Calculated properties

| Crystal | Space group | System | Theory | Remark | Result |
|---|---|---|---|---|---|
| amorphous SiBCN with 8% H and one added Ag atom | - | charge +1, mean over cells | DFT (r2SCAN) | the glass is a bond-switching model | Bader charge on the silver (Ag) atom at the migration transition state 0.59 e; transition-state total magnetic moment for migration 0.0 Bohr magnetons; shortest interatomic distance to Ag at the migration transition state 2.26 Å; network deformation energy of the glass in the activated state of the diffusion hop 0.48 eV |
| Al4Sb3As | P-43m | interstitial H, an ordered alloy, with the pure elements as reservoirs | hybrid DFT (HSE06) | a lower state may be missing; not checked against measurements | formation energy (EF = Eg/2) 1.12 eV; equilibrium charge state for a mid-gap Fermi level -1 e; charge-state +1 formation energy (EF at the VB maximum) 0.62 eV; charge-state -1 formation energy (EF at the VB maximum) 1.83 eV |
| gaseous Mo(OAc)3 | - | name: tris(acetato)molybdenum | G0W0@ωB97X-D3(BJ)//ωB97X-D3(BJ) | not checked against measurements | negative of the energy of occupied level 13 relative to vacuum, counted from the highest, degenerate levels grouped 16.4 eV; negative of the energy of occupied level 14 relative to vacuum, counted from the highest, degenerate levels grouped 16.4 eV; negative of the energy of occupied level 15 relative to vacuum, counted from the highest, degenerate levels grouped 16.8 eV; negative of the energy of occupied level 16 relative to vacuum, counted from the highest, degenerate levels grouped 18.5 eV; negative of the energy of occupied level 17 relative to vacuum, counted from the highest, degenerate levels grouped 24.4 eV; negative of the energy of occupied level 18 relative to vacuum, counted from the highest, degenerate levels grouped 30.3 eV |
| hafnium(III) nitride | No. 225 | Ir diffusing by the vacancy mechanism, on N's site, paired with a vacancy of N | PBEsol on r2SCAN geometries | not checked against measurements | solute–vacancy binding energy (positive = attractive) 0.05 eV |